At the GGA-PBEsol level, Ti3MoCo2Si3 (titanium molybdenum cobalt silicide) (Amm2, #38) shows a volume of 13.3 Å³/atom. At the HISS level, a rubidium-on-cesium substitution in Cs2Li2HfSe4 (cesium lithium hafnium selenide) (C222, #21) (1 of 8 replaced) shows a calculated widest gap near the Fermi level of 3.960 eV and a calculated gap between filled and empty levels of 3.960 eV. According to SOGGA, Ta3Nb5 (Im-3m) has an energy of formation of 0.00 eV/atom. According to GGA-PBEsol, a titanium-on-zirconium substitution in YZrN2 (yttrium zirconium nitride) (R-3m, #166) (1 of 7 replaced) has a density of states within about 0.4 eV of the Fermi level of 0.240 states/eV per atom. According to r²SCAN, a zirconium-on-titanium substitution in TiPt5P (titanium platinum phosphide) (P4/mmm, #123) (1 of 4 replaced) has a lattice constant a of 3.951 Å, a lattice constant c of 6.896 Å, a mean distance from the doped site to its 12 nearest neighbours of 2.833 Å and a change in volume per atom of 1.181 %. At the r²SCAN+SOC level, neutral antisite lanthanum on the zinc sublattice (site 3 of 3) in La-Cu-Zn-Al compound La2CuZn4Al3 (P-4m2, #115) (30 atoms/cell) shows a density of states within about 0.4 eV of the Fermi level of 0.425 states/eV per atom. According to r²SCAN, GaMoO4F (P4/nmm, #129) has a volume of 13.1 Å³/atom. According to GGA-PBEsol, MgAlGaGeN4 (Ima2, #46) has a median energy of the optical transitions of 7.164 eV and an energy of mixing from MgGa2GeN4 and MgAl2GeN4 in the Amm2 structure of 0.440 meV/atom. According to rSCAN, a free-standing 2D crystal of Ge2AlTaO6 has an ionization energy of 6.20 eV. At the r²SCAN+D4 level, Rb2CaZn2Se2S2 (Cm, #8) shows a mean electron mass of 0.28 m_e. According to r²SCAN+rVV10, Pt2FeNi2Si2 (platinum iron nickel silicide) (C2/m, #12) has a density of states within about 0.4 eV of the Fermi level of 0.518 states/eV per atom, a spin polarisation near the Fermi level of -26.83 % and a largest spin moment on one atom of 2.763 μB. According to HISS+SOC, the (010) surface of Cs2BaCd2Se4 (C2/m) (8.9 Å film) has a calculated band gap of 2.21 eV. At the GGA-PBEsol level, a copper-on-gallium substitution (4-fold site) in monoclinic gallium sesquioxide (1 of 12 replaced) (remark: doubtful) shows a calculated widest gap near the Fermi level of 1.432 eV. In the lab, undoped Ga2O3 (β, C2/m) shows a band gap of 4.7 eV. According to HSEsol, tin sesquiselenide (R-3c, #167) has a calculated band gap of 0.00 eV. At the MS0 level, MgVPd14 (P4/mmm) shows a density of states within about 0.4 eV of the Fermi level of 1.075 states/eV per atom and a largest spin moment on one atom of 1.476 μB. According to r²SCAN, a neutral missing gold atom in Ca-Au-Zn compound Ca2Au3Zn6 (P31m, #157) (33 atoms/cell) has a mean outward shift of the defect site's first shell of neighbours of -0.055 Å and a largest shift of a host atom of 0.205 Å. According to r²SCAN, a (001) slab of KTlCl4 (potassium thallium chloride) (I41/a, #88) (7.5 Å slab) has an electron affinity of 4.89 eV. According to r²SCAN+rVV10, the Zr-Co-Pt compound ZrCoPt2 (P4/mmm, #123) has a density of states within about 0.4 eV of the Fermi level of 0.388 states/eV per atom, a spin polarisation near the Fermi level of -57.80 % and a largest spin moment on one atom of 1.304 μB. At the HISS level, a (10-10) slab of Sr2MgS3 (strontium magnesium sulfide) (P-3m1, #164) (10.5 Å slab) shows a calculated smallest direct gap of 2.817 eV. At the HSE level, a (010) slab of Cd2Hg2STe3 (Cm, #8) (11.2 Å slab) shows an ionization energy of 5.68 eV. According to r²SCAN, a neutral iodine interstitial in InPb2I5 (indium lead iodide) (Fmmm, #69) (32 atoms/cell) has a largest shift of a host atom of 1.889 Å. At the HISS level, the (001) surface of Na3ScF6 (P21/c) (12.2 Å film) shows a calculated smallest direct gap of 9.258 eV. At the r²SCAN level, the Mg-Ag-In compound Mg8Ag2In (Imm2, #44) shows a lattice constant a of 4.729 Å, a lattice constant b of 14.14 Å, a lattice constant c of 6.943 Å, a density of 3.755 g/cm³, a mean distance to the nearest neighbour of 2.855 Å and a shortest distance between two atoms of 2.778 Å. At the vdW-DF3-opt2 level, BaCa2La3Ge3Sn3 (C2, #5) shows a calculated band gap of 0.00 eV.